Calculated properties

r²SCANh run on Cd15SnGe16N32 (P1, No. 1) finished: theoretical band-gap energy = 0.87 eV
r²SCANh run on RaCa7W8O32 (P-4, No. 81) finished: theoretical band-gap energy = 5.55 eV
r²SCAN+rVV10 run on Sc3RuBr4 (P21/m, No. 11) finished: theoretical density = 4.59 g/cc, decomposition energy (negative if stable) = 58 meV per atom, E_coh = 4.60 eV per atom
DFT (r2SCAN) run on potassium octafluorotantalate(V) (P63mc, No. 186) finished: magnetic moment = 0.00 μB/atom
r²SCANh run on Zn16ReP7N24 (Pm, No. 6) finished: atomic volume = 10.6 A^3/atom
DFT (r2SCAN) run on Nb5Ge4(101) (Pnma, No. 62) finished: r2SCAN energy change on adsorption of CH4 without dissociation = -0.21 eV
r²SCAN+rVV10 run on Rb2AgVTe4(013) (Fddd, No. 70) (remark: perhaps lowered by a distortion) finished: surface formation energy = 0.23 J m-2
DFT (r2SCAN) run on Ga4SnSb2Te(103) (I-42m, No. 121) finished: surface formation energy = 0.59 J m-2